1. aqueous species WF5(OH)⁻, octahedral, doublet: ωB97M-V/SMD//B3LYP-D4 with no outer waters IAO-derived charge on the tungsten atom 2.22 e, average intrinsic atomic orbital (IAO) charge per F ligand -0.56 e, IAO partial charge of the OH ligand -0.41 e, max q_IAO(H) 0.406 e, spin density condensed to the tungsten atom 0.87